Q: What does r²SCAN on HSE06 geometries give for H in an interstitial position in cubic Y2O3 (Ia-3, no. 206) (charge 0, spin 1/2, about C3 symmetry, nucleus: Y with 6 O at 2.25 to 2.32 Å, 4.14 Å from the atom with the most spin, mean of 3 alike) (remark: this charge is never the stable one)?
A: The ∫(ρ↑ − ρ↓) dV over the atom's Voronoi cell is 0.000 electrons.

Task: estimate the r²SCAN on r²SCAN+rVV10 geometries result for a C atom (in C8H19HfN2; bonded to H, N, C and Hf) of the adsorbed product of the step O-Hf(NEt2)3* → O-Hf(NEt2)(NEtCHMe)* + HNEt2 (earlier: Hf(NEt2)4 binds at O-H and loses NEt2 as HNEt2) on silanol-terminated SiO2 (α-cristobalite, (101) face) with 4.9 single ≡Si–OH sites per nm² (coverage = 0.61/nm2) (remark: the product may have lower forms).
Answer: ground-state Bader charge of C -0.02 e, atoms-in-molecules (AIM) charge on C with the core vacancy present and its charge counted -0.81 e and screening electrons gained by the adsorbate with the core hole (Bader count, which overstates charge transfer) 0.13